Simulation summary

compound; symmetry; method; remark; excess enthalpy over a mechanical mixture of C2/m As2SSe2 and C2/m As2OSe2 [meV/atom]
As4SOSe4; Cm; PBEsol+D3; doubtful: it includes the strain energy of another functional's geometry; 24.27